formula & space group & system & theory & remark & result \\
\hline
Pt5Cu & Cmmm & - & DFT-HSE06 & - & N(E) within ~0.2 eV of EF 0.560 states/eV per atom \\
ZrSn2PtSe8 & P2/m & at 1 GPa & HSE12 & - & calculated minimum direct band gap 1.152 eV \\
tetragonal Fe3Ti2W & P4/mmm & - & DFT-PBEsol & - & E_f -0.3 eV per atom \\
S2W & - & nanosheet, isotropic in-plane strain of -1% & PET-OMat-S (machine-learned potential) & - & lowest zone-center optical phonon frequency (negative if imaginary) 288.8 cm^-1 \\
tetragonal AsAu5Ti & P4/mmm & - & PET-OMat-S (machine-learned potential) & - & E_f -0.1 eV per atom \\
orthorhombic S8Ta2VW & Imm2 & 0.5 GPa & DFT (LDA) & - & N(E) within ~0.4 eV of EF 0.562 states/eV per atom \\
rhombohedral AsINi2 & R3m & 0.5 GPa & vdW-DF-cx & - & calculated energy band gap 0.0 eV \\
orthorhombic AsO2 & Pmna & 1.5 GPa & r2SCAN-L & - & N(E) within ~0.4 eV of EF 0.023 states/eV per atom \\
monoclinic ordered TaMo0.5W0.5N & P2_1/m & - & DFT-r2SCAN & - & N(E) within ~0.4 eV of EF 0.253 states/eV per atom \\
rhombohedral Hf6Zn7 & R-3m & - & DFT-HSE06 & - & E_f -0.2 eV per atom \\
Li2MgBeN2 & R3m & - & DFT-HSE06 & - & calculated minimum direct band gap 4.213 eV; hole effective mass (harmonic mean over directions) 0.741 m_0 \\
N & P-1 & - & r2SCAN+D3(BJ) & doubtful & hole effective mass (harmonic mean over directions) 5.303 m_0 \\
D022 InPd3 & - & +1.2% shear deformation between [100] and [001] & DFT-PBEsol & - & calculated energy band gap 0.0 eV \\
trigonal Ca2CuGeNi3Si & P3m1 & - & DFT-r2SCAN & - & a-axis lattice constant 4.029 angstrom; lattice constant c 9.865 angstrom; crystal density 5.035 g/cm³; mean distance to the closest neighbouring atom 2.474 angstrom \\
monoclinic C7H5P & Pc & - & rVV10 & - & average volume per atom 12 A^3/atom \\
monoclinic Cd3S2Te & Cm & (001) in-plane biaxial strain of +1.5% & evGW@r2SCAN & - & calculated energy band gap 1.6 eV \\